Task: estimate the DD-PBE0 on HSE06 geometries result for silver on a lattice site (Ag_Si) in Si (charge -1, spin 1, about C3v symmetry, nucleus: Si with 4 Si at 2.32 to 2.36 Å, 3.82 Å from the atom with the most spin, mean of 3 alike) (remark: the ground state is unsure).
Answer: site spin magnetisation (Voronoi-cell integration) 0.016 electrons